compound & system & functional & remark & core-level Ru 3d5/2 binding energy (from the Fermi level, calibrated to one measured line) [eV] & core-level Ru 3d5/2 binding-energy shift (relative to the substrate's own line) [eV] \\
\hline
Ru(0001)-p(2×2)-O (θ = 1/4, hcp sites) & surface Ru atom (bonded to 9 Ru, and to N and Si of the adsorbate; 1.2 Å below the adsorbate-free surface's top heavy atom) beside reacted SiH2(NEt2)2 (split into C8H20N2Si (on O and Ru) and 2 × H (on Ru)), coverage 0.57 × 10¹⁴ cm⁻² & RPBE ΔSCF on r2SCAN+rVV10 geometries & its lab check passed, but had no case like this; other products may be lower & 279.89 & -0.10 \\